DFT results

1. Mn4CoNi7Al4 (P-43m): SevenNet-0 (machine-learned potential) volume 12.0 Å3/atom
2. TaRh (P4/mmm): PET-OMat-S (machine-learned potential) volume 15.9 Å3/atom
3. Li2YSbS4 (I-4m2): r²SCAN volume 20.3 Å3/atom
4. Ag2HgSnS2Se2 (P1), P1 order with 67% unlike pairs: r²SCAN volume 26.4 Å3/atom